DFT results

Within PBEsol+SOC, the (101) face of N2TeU2 (I4/mmm, No. 139) (thickness t = 11.0 Å) is found to have a γ_surf of 1.31 J m⁻².